Computed values

## Y3Au2Al in P4/mmm
PET-MAD-S 1.6 (machine-learned potential) results
B0: 77 GPa

## SrIr2Ge2 in I4/mmm, (100) surface, 4.2 Å film
HSE06 hybrid DFT results
theoretical energy band gap: 0.00 eV

## AgCd2GaSe4(100) surface in I-42m, 6.0 Å film
HISS results
remark: doubtful: it includes the strain energy of another functional's geometry
E_surf: 0.56 J/m2

## Ba2SrBr6 in P31m, neutral Ba_i, 27-atom cell
r2SCAN meta-GGA results
remark: doubtful: the result may have an error that comes from the set-up or the analysis
largest displacement of a host atom: 1.206 angstrom

## NiPt3S4 in Fmmm
r2SCAN meta-GGA results
average volume per atom: 17.9 Å³ per atom

## CaFeC, slab model of the (100) surface, about 12 Å thick (on the ordered crystal's own axes), with Cd for the outermost Ca
DFT (PBEsol) results
theoretical energy band gap: 0.00 eV

## RaSb2O6(11-20) surface in P-31m, 8.0 Å film
HSEsol results
theoretical direct gap Eg,dir: 3.903 eV

## PtAuGa2 in Pmc2_1
SevenNet-l3i5 (machine-learned potential) results
average volume per atom: 17.6 Å³ per atom